{"formula": "clean (001) surface of silicon with 2×1 periodicity", "case": "reaction GeH4(g) → GeH3* + H* (dissociative adsorption; GeH3 goes to the Ge atom and H to the Si atom) at neighbouring atoms of two dimers in one row (bare Si and bare Ge), lateral cell area of 2.36 nm²", "xc": "r2SCAN+rVV10", "d(Ge–Ge) at the TS (bond formed) [angstrom]": 3.01, "d(H–Si) at the TS (bond formed) [angstrom]": 1.68, "TS bond length of the Ge–H bond that is cleaved [angstrom]": 1.81, "lower bound on the size of the imaginary frequency along the reaction coordinate at the TS [cm-1]": 222}